Ba2Fe2O5 [Pmma], transition: Néel | r2SCAN+U fit to orders | Curie-Weiss temperature from energy mapping: -1131 K | spin-wave bandwidth from exchange constants fitted to magnetic orderings: 125 meV | magnon velocity vm by energy-mapping analysis: 40.7 km/s
Cs7FeO2 [P3] | r2SCAN meta-GGA | formation enthalpy: -0.68 eV atom⁻¹
Nb(BF4)F4 [Fmm2] | r2SCAN meta-GGA | net magnetic moment μ: 0.00 μ_B/atom
LiZnMn2S4 [Pc], transition: Curie | r2SCAN linear response, Monte Carlo | Curie temperature from linear-response exchange parameters: 120 K